DFT results

At the r2SCAN+rVV10 level, LiCrP2Se6 (space group C2) shows an E_exf per unit area of 16.1 meV/Å^2, a layer exfoliation energy (ΔE_exf) of 55 meV/atom, an ionization potential (IP) of the isolated layer of 6.07 eV, a monolayer electron affinity of 4.40 eV and a monolayer total magnetic moment of 3 μB per formula unit. According to r2SCAN+U+rVV10, ordered TiI0.5Br0.5Cl (space group Pmn2_1) has an E_exf per unit area of 10.5 meV/Å^2, a layer exfoliation energy (ΔE_exf) of 45 meV/atom and an E_exf (lower-energy stacking) of 11.7 meV/Å^2.